Within r2SCAN meta-GGA, the (100) facet of orthorhombic Sc7ZrV7O28(CO4) [Fmm2, No. 42] is found to have a surface formation energy of 2.17 J m-2.
Within r2SCAN meta-GGA, Chevrel-phase DyMo6Se8 (remark: 4f moments left out) is found to have a magnetic moment per atom of 0.00 μB/atom.
Within r2SCAN meta-GGA, the (023) surface of Hf2TaO2N3 [Cmcm] is found to have a surface formation energy of 1.37 J m-2.
Within r²SCAN+rVV10, triclinic BeHPO4·H2O [P1, No. 1] is found to have a K_0 of 29 GPa.
Within r2SCAN meta-GGA, cubic Zr5Nb3N8 [Im-3m, No. 229] is found to have a mass density of 7.62 g cm⁻³, an energy above the lowest-energy combination of other phases of 93 meV per atom, a cohesive energy (E_coh) of 7.01 eV/atom and a DOS(E_F) of 0.34 per eV per atom.
trigonal SrCd2As2 [P-3m1, No. 164] was studied in HSE06 with spin-orbit coupling, where its offset of the lowest direct bandgap above the fundamental bandgap (HSE06 hybrid functional with spin–orbit interaction) equals 0.00 eV and its HSE06 band gap reduction due to spin-orbit coupling equals 0.11 eV.
Within HSE06 hybrid DFT, triclinic Al4Nb3O14 [P-1, No. 2] is found to have a computed energy gap of 1.90 eV.
Within r²SCAN+rVV10, orthorhombic Ba2InAs2F [P2_12_12_1, No. 19] is found to have a mean atomic volume of 27.6 A^3/atom.
Within r2SCAN meta-GGA, rhombohedral Hf8Cd2Al2N5 [R3m, No. 160] is found to have a mass density of 11.40 g cm⁻³, an energy above the lowest-energy combination of other phases of 26 meV per atom, a cohesive energy (E_coh) of 6.20 eV/atom and a DOS(E_F) of 0.24 per eV per atom.
Within r2SCAN meta-GGA, WNi6Sn [P-3m1] is found to have a mean atomic volume of 12.1 A^3/atom.
The (110) surface of Ti3Zn3C [Fd-3m] was studied in RPBE, where its DFT (RPBE) adsorption energy for Cl* equals -2.46 eV, its ΔE_OH* (RPBE) equals -2.01 eV and its E_ads(Cl) − E_ads(OH) (RPBE) equals -0.45 eV.
Within r2SCAN meta-GGA, orthorhombic MnCo2Sn3 [Cmmm, No. 65] is found to have a maximum on-site magnetic moment of 3.32 μ_B, a magnetisation μ_0M of 0.00 T, a magnitude of the spin polarisation P at the Fermi energy of 0.00 % and a magnetic energy difference ΔE = E_other − E_FM (lowest-energy other order) of -10 meV per magnetic atom.
The (101) facet of tetragonal LiCu3 [I4/mmm, No. 139] was studied in r2SCAN meta-GGA, where its surface formation energy equals 1.33 J m-2.
Within r2SCAN meta-GGA, monoclinic Y2ScHf2Ge4 [P2_1/c, No. 14] is found to have a mean atomic volume of 20.7 A^3/atom.
ZrNiSi [F-43m] was studied in HSE06 hybrid DFT, where its computed energy gap equals 0.99 eV.
Within r²SCAN+rVV10, triclinic Er6PtI10 [P-1, No. 2] (spin polarisation off) is found to have a mass density of 6.63 g cm⁻³.
orthorhombic ordered ZnBeSe1.5S0.5 [Pmn2_1, No. 31] was studied in HSE06 hybrid DFT, where its computed energy gap equals 3.69 eV.
Within r2SCAN meta-GGA, MnP-type NiGe is found to have an E_form of -0.26 eV/atom.
In14NbTe14 [P-1] was studied in HSE06 hybrid DFT, where its computed smallest valence-to-conduction band separation at the same k-point equals 0.65 eV.
orthorhombic Pb6Bi3Nb5Se19 [Amm2, No. 38] was studied in r²SCAN+rVV10, where its E_form equals -0.78 eV/atom.
Within r²SCAN+rVV10, the (0001) facet of rhombohedral Cs2Ti3Bi4Se [R-3m, No. 166] is found to have a vacuum work function of 1.43 eV.
Within HSE06 hybrid DFT, rhombohedral CaMgS2 [R-3m, No. 166] is found to have a computed energy gap of 3.76 eV.
Within r2SCAN meta-GGA, W12Po2Se11S11 [Cm] is found to have a high-frequency dielectric constant ε_∞ (r2SCAN) of 11.61.
Within r²SCAN+rVV10, monoclinic MgF2 [P2/m, No. 10] is found to have a modulus of rigidity (G) of 33 GPa and a Young's modulus of elasticity of 81 GPa. In the lab, MgF2 (P42/mnm) shows a shear modulus of 54.7 GPa and a Young's modulus of 115 GPa.
orthorhombic Ta2W2C3N [Cmm2, No. 35] was studied in r2SCAN meta-GGA, where its E_form equals -0.47 eV/atom.
Within r2SCAN meta-GGA, trigonal Tl2MoO6 [P321, No. 150] is found to have a mean atomic volume of 13.2 A^3/atom.
Within HSE06 hybrid DFT, monoclinic Pb4Pt3Sn5O24 [P2, No. 3] is found to have a computed smallest valence-to-conduction band separation at the same k-point of 1.82 eV and a bandgap calculated with spin–orbit coupling (SOC) of 1.68 eV.
tetragonal Ba4Zr4Al14Te [P4/mmm, No. 123] was studied in r2SCAN meta-GGA, where its mass density equals 4.14 g cm⁻³, its energy above the lowest-energy combination of other phases equals 140 meV per atom, its cohesive energy (E_coh) equals 4.11 eV/atom and its DOS(E_F) equals 0.40 per eV per atom.
Within r²SCAN+U, Mg2NiO3 [P63/mmc] (remark: the magnetic order is undecided) is found to have a magnetic moment per atom of 0.33 μB/atom.
Within r2SCAN meta-GGA, rock-salt VC [Fm-3m] is found to have a mass density of 5.87 g cm⁻³, an energy above the lowest-energy combination of other phases of 73 meV per atom, a cohesive energy (E_coh) of 6.67 eV/atom and a DOS(E_F) of 0.54 per eV per atom. Measurements on it find a density of 5700 kg/m³, or 5.7 g/cm³ and a cohesive energy of 338 kcal/mol.
Within HSE06 hybrid DFT, triclinic Tl2Sr12Zn25O39 [P1, No. 1] (spin polarisation off) is found to have a mean atomic volume of 12.6 A^3/atom.
triclinic Sr32Ge8N31Cl [P1, No. 1] was studied in r²SCANh, where its magnetic moment per atom equals 0.00 μB/atom.